{"compound": "O-vacancy defect in low-density a-InGaZnO4 (5.24 g cm⁻³)", "method": "r2SCAN", "remark": "a learned potential made the glass; probably too shallow; leaves out levels buried in the valence band", "scatter (standard deviation) over sites of the occupied Kohn-Sham defect level, q = 0 [eV]": 0.21}